Computed values

When As4O4Cl12 in I-4 is calculated with r2SCAN+D4, the magnetic moment is 0.00 μB/atom.